Computed values

According to LDA, In2TeS4 (C2/m) (remark: doubtful: it includes the strain energy of another functional's geometry) has a ΔH_f of -0.52 eV per atom. At the r²SCAN level, NiMn3 (P63/mmc, hexagonal) shows a ΔH_f of 0.31 eV per atom. According to LDA, Y4N2STe2 (C2/m, monoclinic) (remark: doubtful: it includes the strain energy of another functional's geometry) has a ΔH_f of -2.02 eV per atom. At the HSE06 level, NaSi6 (Cmcm, orthorhombic) shows a ΔH_f of 0.06 eV per atom. At the r²SCAN level, In2Ga3PAs4 (Imm2) shows a ΔH_f of -0.42 eV per atom. At the r²SCAN level, La5As3PSb (Cm, monoclinic) (remark: doubtful: it includes the strain energy of another functional's geometry) shows a ΔH_f of -1.76 eV per atom. According to r2SCAN+D3(BJ), a 2D form of WTa2S5Se (Cm, monoclinic) (1 layer) has a ΔH_f of -1.02 eV per atom. According to r2SCAN+rVV10, Al6CoRh2Ru3 (Immm, orthorhombic) has a ΔH_f of -0.87 eV per atom. According to BEEF-vdW, Pt10GeSi4 (C2/m, monoclinic) has a ΔH_f of -0.60 eV per atom. According to PBEsol, La2PtAuGe4 (P-1) has a ΔH_f of -0.84 eV per atom. According to HSE06, K2Na2Ag2SbBi (Pm, monoclinic) has a ΔH_f of -0.38 eV per atom. According to rVV10, TaNaBr6 (C2/m, monoclinic) has a ΔH_f of -1.34 eV per atom.